Calculated properties

the reaction Hf(NH2)CpCl2* + H* → Hf(NH2)CpCl* + HCl* on Hf/N-terminated HfN(100) by RPBE//rev-vdW-DF2 (remark: freeing the products takes more than this barrier; only an estimate, as no saddle converged; a reactant or product has no intact minimum) => activation energy relative to the separately adsorbed reactants 2.31 eV
alpha-Al2O3, Y–Cl complex (Y_{Al}–Cl_{O}), charge +2, spin 1/2, about C1 symmetry, nucleus: O with 3 Al at 1.86 to 1.94 Å and 1 Y at 2.09 Å, 2.2 Å from the atom with the most spin by r2SCAN on HSE06 geometries => nuclear quadrupole coupling constant of ¹⁷O -2.66 MHz, N↑ − N↓ in the atom's Voronoi cell 0.188 electrons
hydroxyl-covered anatase TiO2(001) with a terminal OH density of 4.7 × 10¹⁴ cm⁻², O atom (in C11H19O2Ti; bonded to C and Ti) of the adsorbed product of the step O-Ti(C5Me5)(OMe)2* + H2O → O-Ti(C5Me5)(OH)(OMe)* + MeOH (earlier: Ti(C5Me5)(OMe)3 binds at O-H and loses OMe as MeOH), at a coverage of 0.78/nm² by PBEsol ΔSCF on r2SCAN+rVV10 geometries (remark: its lab check passed, but had no case like this; the real surface's full reconstruction is left out; the product may have lower forms) => binding energy Eb of the oxygen 1s level with respect to the vacuum level of the surface without adsorbates (calibrated to one measured line) 537.01 eV, XPS chemical shift of O 1s from the substrate component 1.33 eV
SiH3CH3* dissociation into SiH2CH3* and H* on the Si-terminated (112) surface of tetragonal MoSi2 with 6.5 preadsorbed Br atoms per nm², 1.24 nm² of surface per periodic cell by harmonic transition-state theory on rev-vdW-DF2 (remark: this method missed its lab check on clean surfaces' barriers; the surface itself rearranges; the layer rearranges into a higher form than its reference, and a lower one may exist; the layer has a lower arrangement that the search missed) => log10 kb (s⁻¹ per site, unit coverages) at 300 °C 1.7
Ti in P6_3/mmc, Be on Ti's site at the I2 stacking fault on (0001) by r²SCAN (remark: not checked against measurements; this method probably overstates the magnetism) => segregation energy at the site closest to the fault plane (negative = bound) -0.098 eV, minimum segregation energy among sites near the fault, negative if attractive -0.112 eV
cubic Y2O3, H–Hf complex (H_{i}–Hf_{Y}), charge -1, spin 1/2, on the Y site with 6 O at a mean 2.28 Å, about C1 symmetry, nucleus: Y with 6 O at 2.24 to 2.39 Å, 3.81 Å from the atom with the most spin by PBEsol on HSE06 geometries => N↑ − N↓ in the atom's Voronoi cell 0.121 electrons
amorphous indium gallium oxide with an atomic In:Ga ratio of 2:1, In atom (bonded to 7 O; 2.73 Å from the defect) at interstitial H (charge +1; as a hydroxyl; nearest metals In at 2.5 Å, In at 2.6 Å, In at 2.7 Å, In at 2.7 Å and Ga at 3.2 Å) by r²SCAN (remark: such values missed their lab check, which had only other elements; a learned potential made the glass) => ¹¹⁵In NMR quadrupolar coupling parameter C_Q -124 MHz, asymmetry ηQ of the quadrupole coupling tensor 0.74
hydrogen-terminated silicon (100) in the 2×1 reconstruction (one H at each end of every dimer), one impact of a neutral 5 eV H atom, incident along the surface normal, on a trajectory passing 1.92 Å from the Si atom 1.2 Å below the top and 0.14 Å from the Si atom 2.5 Å below the top, substrate at 0 K, at the moment of maximum force on the projectile by r²SCAN (remark: not checked against measurements; one trajectory, not a mean) => P.E. w.r.t. the resting slab and a non-interacting projectile 4.58 eV
β-Si3N4(0001) with 6.0 NH2 and 6.0 NH per nm², etch step (*N)2(*NH)TiF + HF(g) + H2O(g) → (*N)2TiF2···*NH2 + H2O(g) (HF adding across the Ti-N back bond (to *NH), with H2O as the proton's relay; Ti in place of the reacting Si atom), 1.50 nm² cell by HSE06-D3(BJ)//r2SCAN+rVV10 with a ωB97M-V cluster correction (remark: r2SCAN+rVV10 missed its lab check on barriers; a lower path may exist) => activation energy from the adsorbed state 1.13 eV
the product complex of the gas-phase silylation HfF4 + Si2Cl6 → Hf(SiCl3)F3 + SiCl3F, singlet by ωB97X-D3(BJ) => scissile Hf–F bond distance 2.42 angstrom, MBO of the Hf–F bond that breaks in the reaction 0.15, scissile Si–Si bond distance 4.22 angstrom, MBO(Si–Si), bond broken by the reaction 0.00, hafnium–silicon distance for the bond that the reaction forms 2.71 angstrom, Mayer bond order for the hafnium–silicon bond established in the course of the reaction 0.66
AlSb in F-43m, O on Sb's site at the intrinsic stacking fault on (111), defect charge of +1 by HSE06 on r2SCAN geometries (VASP) (remark: not checked against measurements; uncertain by about 0.005 eV from the potential step across the fault) => dopant segregation energy at the site closest to the fault plane, taken from the side of the polar fault with the lower dopant energy, negative values meaning segregation is favored -0.044 eV, dopant segregation energy at the most favorable site near the fault, taken from the side of the polar fault with the lower dopant energy, negative values meaning segregation is favored -0.054 eV
Cu diffusion along the coincidence interface of Ru(0001) with Ta-terminated WC-type TaN(0001), surface cell ratio 16:13, misorientation 13.9°, ε1 = 2.2% and ε2 = 2.2% in TaN by RPBE (remark: the same calculation in r2SCAN missed its lab check; an idealized interface) => substitutional Cu energy relative to the most stable Cu site there 0.00 eV
the reaction CH2OH* → HCHO* + H* on Al/Cu-terminated η2-CuAl(001) (axes b < c < a) by harmonic transition-state theory on r2SCAN+rVV10//rev-vdW-DF2 (remark: the same calculation in rev-vdW-DF2 missed its lab check on barriers) => log10 of the forward rate coefficient in s⁻¹ at 200 °C 6.6, log10 of the forward rate coefficient in s⁻¹ at 300 °C 7.7, log10 of the forward rate coefficient in s⁻¹ at 400 °C 8.5, log10 kb (s⁻¹ per site, unit coverages) at 300 °C 4.1
amorphous gallium zinc oxide with an atomic Ga:Zn ratio of 1:5, O atom (bonded to 1 Ga and 2 Zn at 1.88 to 1.98 Å), melt-quench model no. 6, without defects by r²SCAN (remark: such values missed their lab check; a learned potential made the glass) => ¹⁷O quadrupole coupling C_Q (eQV_zz/h) 3.54 MHz, asymmetry ηQ of the quadrupole coupling tensor 0.44
thermal ALD of NiAl on Al-terminated NiAl(100) using Ni(CH2CHCH2)Cp, Al(CH3)2Cl and H2 dosed in that order, doses: 10 Pa for 2 s then 100 Pa for 10 s then 100 Pa for 10 s, with 5 s purges by a mean-field microkinetic model on rev-vdW-DF2 (worse than guessing on published processes) (remark: this model missed its lab check; growth from the precursor alone may be false; the precursor already loosens a ligand as it lands; the model has no sink for the precursor's carbon, so any that stays limits growth; saturation is unsure, as dense layers rebuild the surface; no growth of NiAl, with solid C favoured; that may be false, as this functional puts deposition too far uphill; not yet steady) => net growth per cycle (GPC) of Al at 200 °C 0.00 atoms/nm², net growth per cycle (GPC) of Ni at 200 °C 0.00 atoms/nm²
a shorted capacitor of polar (Pca21) Hf0.5Zr0.5O2 (111) between Ru(0001) electrodes, 6 cation planes thick, ordered alloy, hcp Ru strained to fit the film, abrupt single-domain model, polarization counted from cubic fluorite, polarized from bottom to top, with one added O atom just under cation plane 3 from the bottom (by its place in the cubic fluorite), one per 45 Å², neutral cell by PBEsol on r2SCAN+rVV10 geometries (remark: not checked against measurements; the defect may be spread over several sites; includes a change in the film far from the defect; includes a slide or shear of the stack; includes the electrode's rearranging) => formation energy of the added O, relative to O2 at 0 K, uncorrected -1.80 eV
tetragonal SrTiO3 in I4/mcm, substitutional Rh impurity at the Ti site, spin magnetic moments of 3 and 2 μB in charge states +2 and +1, respectively by HSE (remark: depends on the cell's size; the host itself traps this carrier about as well; may include a distortion of the host itself) => E(1+/2+) - E_VBM 0.51 eV, E_CBM - E(1+/2+) 2.84 eV
am-Ga2O3, Ga atom (neighbours O at 1.80, 1.84, 1.85 and 1.94 Å; nearest metal Ga at 2.96 Å; 2.4 Å from the defect) at interstitial H (charge +1; as a hydroxyl; nearest metals Ga at 2.3 Å, Ga at 2.4 Å, Ga at 2.4 Å, Ga at 2.5 Å and Ga at 2.9 Å) by LAK on r2SCAN geometries (remark: such values missed their lab check; a learned potential made the glass) => NQCC C_Q for Ga-71 29.9 MHz, asymmetry ηQ of the quadrupole coupling tensor 0.38
the gas-phase protolysis Ti(CH3)Cl3 + CH3OH → Ti(CH3O)Cl3 + CH4 by ωB97X-D3(BJ) => entropy of the singlet transition state relative to the separated reactants at 298 K and 1 bar -165.5 J/(mol K), zero-point energy correction to the activation enthalpy from separated reactants (singlet pathway) -2.4 kJ mol⁻¹
clean Ag(111) surface, band of the antisymmetric Si-C stretch of CH3 bonded to Si (mixed with the rock of CH3 bonded to Si; one mode per cell) at the reacting site after the step SiMe3(NMe2) → SiMe3* + NMe2*, cell covering 1.2 square nanometres by r2SCAN+rVV10 (remark: such values missed their lab check in r2SCAN+rVV10; the product may have lower forms) => harmonic frequency 670 cm^-1
SnO2 in P4_2/mnm, rutile-type structure, uniaxial tension along [001], other stresses relaxed by r²SCAN (remark: past the first instability in r2SCAN) => min. phonon freq. (22.5% tensile strain, small-supercell q-points, excl. Γ acoustic modes, imaginary if < 0) -1.88 THz
perovskite-type CaTiO3 in which neodymium replaces 3 of the calcium atoms and aluminum replaces 3 of the titanium atoms in 8 formula units, single SQS, zero stress, space group P1, pseudocubic axes with a ≤ b ≤ c by r2SCAN+rVV10 (remark: this method missed its lab check; the perovskite cell's tilts and polarity may come from its cation order; the cell is polar, so this may be a frozen ferroelectric's response) => polar soft-mode frequency ωSM along a 120 cm^-1, soft-mode frequency along the b axis 110 cm^-1, c-axis soft-mode frequency 110 cm^-1, Δε_soft/ε_ion along a 0.22, fraction of the b-axis ionic permittivity due to the soft mode 0.10, fractional soft-mode contribution to ε_ion along c 0.05
aluminum substituted on the hafnium site at the 180° domain wall on (010) in ferroelectric Pca2_1 HfO2, polar layers in register with the tetragonal pattern kept, -1% biaxial strain normal to the polar axis, -1 charge state, defect at non-polar parent-cell coordinates (0, 0, 0), one defect per 53 Å² wall area by LDA on r2SCAN+rVV10 geometries (remark: not checked against measurements; uncorrected for its images' field, which can attract the wall) => defect energy offset between the two domains, magnitude 0.000 eV
Pt adatom on V(110) by r2SCAN+rVV10 (remark: this method missed its lab check on barriers; the slab's magnetism may be an artefact) => Ea for hopping along the fast-diffusion direction 0.484 eV
clean Mo(110) surface, C atom (bonded to 2 C and Si, and to Mo of the surface) of intact adsorbed SiPh(OMe)3, at a coverage of 0.65/nm² by r2SCAN ΔSCF on r2SCAN+rVV10 geometries (remark: not checked against measurements) => core-level C 1s binding-energy shift (relative to C bonded to 2 C and Si in gaseous SiPh(OMe)3, after adding the adsorbate-free surface's work function) -0.99 eV, initial-state part of the C 1s shift (relative to C bonded to 2 C and Si in gaseous SiPh(OMe)3, after adding the adsorbate-free surface's work function) 1.57 eV, final-state (screening) part of the C 1s shift (relative to C bonded to 2 C and Si in gaseous SiPh(OMe)3, after adding the adsorbate-free surface's work function) -2.56 eV
GaAs in F-43m, Au on Ga's site at the Ga core of the Frank partial of vacancy type, b = 1/3⟨111⟩, line direction ⟨110⟩, stacking fault on (111), lowest-energy core structure found, one defect per 16.0 Å of dislocation line by r²SCAN => nearest-neighbor distance of Au at the dislocation core, charge state 0 2.42 angstrom, Löwdin atomic charge of Au at the dislocation core (defect charge state 0) 0.56 e, distance of the lowest-energy site from the dislocation core centre, charge state 0 0.8 angstrom, excess Voronoi volume, in the undecorated dislocation core, of the lowest-energy site for defect charge 0 9.4 %
clean W(110) surface, one impact of a neutral 35 eV Ar atom, perpendicular incidence, impact site 0.1 Å from the centre of the largest hollow among the top atoms, path missing one top W by 1.57 Å and another top W by 1.73 Å, slab temperature 0 K, at the time of peak projectile force by r²SCAN (remark: not checked against measurements; one trajectory, not a mean) => P.E. w.r.t. the resting slab and a non-interacting projectile 16.16 eV
dehydrated amorphous SiO2 with strained, exposed Si sites and 1.4 free OH/nm², O atom (bonded to C and Si; one of 2 alike) of intact adsorbed SiPh(OMe)3, at a coverage of 0.69/nm² by PBEsol ΔSCF on r2SCAN+rVV10 geometries (remark: its lab check passed, but had no case like this; one small patch, and a learned potential made the glass; the surface is metastable, as it has a lower form; at best metastable, as a reacted form is lower) => binding energy Eb of the oxygen 1s level with respect to the vacuum level of the surface without adsorbates (calibrated to one measured line) 538.86 eV, XPS chemical shift of O 1s from the substrate component 0.68 eV
clean Ru(0001) surface, band of the skeletal bend at W bonded to five F and three Ru (mixed with the Ru-F stretch of F bonded to Ru and W; the higher in wavenumber of 2 such; one mode per cell) at the reacting site before the step WF5* → WF4* + F* (earlier: WF6 dissociates at its bond to F), cell covering 1.0 square nanometres by GGA-PBEsol (remark: such values missed their lab check in r2SCAN+rVV10) => harmonic frequency 347 cm^-1
Si vacancy near the interface of pseudomorphic Ge on Si(001), depth 0.7 Å in Si (interface 1), 2 Ge + 2 Si coordination by HSE (remark: one site in one model; one charge is only metastable; a nearby site is lower; a lower state of another sort isn't counted; this method missed its lab check) => (-1/-2) charge transition level above the Si VBM 1.13 eV, trap depth below the Si conduction band, -1/-2 transition -0.01 eV
Sn on Ga's site near the interface of amorphous HfO2 on amorphous InGaZnO4, 1.1 Å into the amorphous InGaZnO4 from interface 1, at a site bonded to 5 O, Fermi level at the VBM of amorphous InGaZnO4, against grey Sn and α-Ga by HISS (remark: one site in one model; a lower state of another sort isn't counted; a hybrid's energy for a metal is a doubtful reference; not checked against measurements) => E_f (q = +1) -2.12 eV
TiN (111) in Fm-3m, stepped cleavage, slab 17.1 Å thick, in-plane lattice vectors of 5.98 and 5.98 Å at 60° to each other, titanium atom 1.93 Å deeper than the top atom of one face by r²SCAN (remark: r2SCAN probably overstates the clean faces' magnetism) => partial charge from Bader analysis 1.93 e, minimum Ti-N distance 2.097 angstrom